Within PBEsol (partly with r²SCAN force constants) + T-matrix and Boltzmann transport, a substitutional Co impurity at the C site in 3C-silicon carbide [F-43m, no. 216] (q = +1, Co relaxed into a vacancy–Co_i-like complex, phonon–electron scattering omitted, n_def = 1 × 10^20 cm^-3) (remark: the same calculation in r2SCAN missed its lab check on dopants that give free carriers; from a small supercell, whose images affect the defect strongly; rough, as a distortion around the defect is nearly unstable) is found to have a ⟨τph-def⁻¹⟩ at 2 THz (mass difference only) of 0.24 ns⁻¹, a ⟨τph-def⁻¹⟩ at 3 THz (mass difference only) of 1.5 ns⁻¹, a ⟨τph-def⁻¹⟩ at 4 THz (mass difference only) of 6.9 ns⁻¹, a ⟨τph-def⁻¹⟩ at 6 THz (mass difference only) of 100 ns⁻¹, a ⟨τph-def⁻¹⟩ at 8 THz (mass difference only) of 95 ns⁻¹ and a ⟨τph-def⁻¹⟩ at 12 THz (mass difference only) of 52 ns⁻¹.